amorphous HfO2 film surface with an areal OH density of 6.7/nm², reaction O-H* + ZrCp(NMe2)3 → O-Zr(C5H5)(NMe2)2* + HNMe2 (ZrCp(NMe2)3 = (cyclopentadienyl)tris(dimethylamido)zirconium) at a full inhibitor layer of (dimethylamino)trimethylsilane (bound by SiMe3(NMe2) + H* → SiC3H9* + C2H7N; 2.5 per nm²), cell footprint 1.19 nm², gas pressure set to 10 Pa
functional: transition-state theory on HSE06-D3(BJ)//r²SCAN+rVV10
remark: not checked against measurements; a surface atom is drawn up, over an unknown barrier; an unconfirmed saddle; one patch of a glass that a learned potential made; other bonds change too; with estimated vibrations
lg(r_net / s⁻¹) per site, competing pathways excluded, T = 150 °C: -21.6
lg(r_net / s⁻¹) per site, competing pathways excluded, T = 250 °C: -18.5
lg(r_net / s⁻¹) per site, competing pathways excluded, T = 350 °C: -16.4

bare (100) face of TiN, reaction C4H7O* + H2 → butanal + H* at a full inhibitor layer of butanal (bound by butanal → C4H7O* + ½ H2; 5.6 per nm²), supercell area of 1.78 nm²
functional: r²SCAN+rVV10
ΔE_ZPE of the transition state with respect to the isolated reactants: 0.06 eV

bare Ru(0001), reaction [C4H9S]* + HfCp2Me2 → Me* + [C4H9S]Hf(C5H5)2Me (HfCp2Me2 = bis(cyclopentadienyl)dimethylhafnium) at a full inhibitor layer of butanethiol (bound by BuSH → C4H9S* + ½ H2; 5.7 per nm²), less one molecule per cell,, 1.57 nm² cell
functional: r²SCAN+rVV10
remark: not checked against measurements; a higher saddle may lie on the way; from a constrained structure, not a true saddle
ETS relative to the separated reactants: 2.31 eV
activation energy Ea referenced to the adsorbed state: 2.97 eV

amorphous SiO2 with 4.1 OH per nm², tricarbonyl(trimethylenemethane)ruthenium adsorbed on a full inhibitor layer of (dimethylamino)dimethyl(octyl)silane (bound by SiMe2(nOct)(NMe2) + H* → SiC10H23* + C2H7N; 2.8 per nm²), less one molecule per cell,, 1.45 nm² cell
functional: r²SCAN+rVV10
remark: not checked against measurements; one patch of a glass that a learned potential made; the reference layer relaxed to a lower form; the slab has a lower form
energy of molecular adsorption, with negative values meaning bound: -0.71 eV

bare Cu(111), reaction Ru(EtCp)2 → C14H17Ru* + H* (by C-H scission; Ru(EtCp)2 = bis(ethylcyclopentadienyl)ruthenium) at a full inhibitor layer of isopropanol (bound by iPrOH → C3H7O* + ½ H2; 3.4 per nm²), 1.48 nm² cell
functional: r²SCAN+rVV10
remark: the inhibitors move aside, over an unknown barrier
d(C–H) of the reacting pair at the TS: 1.80 Å
d(H–Cu) of the reacting pair at the TS: 1.61 Å
d(C–Cu) of the reacting pair at the TS: 2.05 Å

bare tungsten(110), reaction Hf(NMe2)4 → Hf(NMe2)3* + NMe2* (Hf(NMe2)4 = tetrakis(dimethylamido)hafnium) at a full inhibitor layer of acetone (bound by acetone → C3H5O* + ½ H2; 4.7 per nm²), cell footprint 1.48 nm², gas pressure set to 10 Pa
functional: transition-state theory on r²SCAN+rVV10
remark: not checked against measurements; a structure isn't fully relaxed; from a constrained structure, not a true saddle; with estimated vibrations
log₁₀ of the Arrhenius prefactor for the surface reaction starting from the adsorbed state, in s⁻¹, at 250 °C: 8.2
log10 of the forward rate constant from the adsorbed state (s⁻¹) at 250 °C: -25.0

amorphous Al2O3 film surface with an areal OH density of 7.2/nm², reaction O-H* + ZnEt2 → O-ZnEt* + C2H6 (ZnEt2 = diethylzinc) at a full inhibitor layer of aniline (bound by aniline + OH* → C6H6N* + H2O; 4.5 per nm²), cell footprint 1.11 nm², gas pressure set to 10 Pa
functional: transition-state theory on optB88-vdW//r²SCAN+rVV10
remark: not checked against measurements; one patch of a glass that a learned potential made; the slab has a lower form; with estimated vibrations
Arrhenius activation energy referenced to the adsorbed state at 250 °C: 1.99 eV
log10 of the forward rate constant from the adsorbed state (s⁻¹) at 250 °C: -7.5
log10(k_−1/s⁻¹) for the reverse step at 250 °C: -12.5
log10 k_des (k_des in s⁻¹) for the gaseous product at 250 °C: 13.0
log10 of the reactive uptake coefficient at 250 °C: -19.9